DFT results

Compound; Space group; Functional; Result
B10Ca2Pt; Pbam; r2SCAN meta-GGA; volume 11 Å³/atom
InSn4Sr; Immm; r2SCAN meta-GGA; volume 29 Å³/atom
Au3Ba2Bi4Zn; P-4m2; r²SCAN+rVV10; "electrons per atom (filled shells, Bi 6s) 1.9; band centre from the Fermi level (filled shells, Bi 6s) -11.23 eV; electrons per atom (filled shells, Bi 6p) 3.9; band centre from the Fermi level (filled shells, Bi 6p) -3.07 eV"
AsPd4; P-421c; r2SCAN meta-GGA; "interband ε2 (0.5 eV) 101; interband ε2 (0.75 eV) 51; interband ε2 (1 eV) 41; interband ε2 (1.25 eV) 35; interband ε2 (1.5 eV) 30; interband ε2 (2 eV) 18"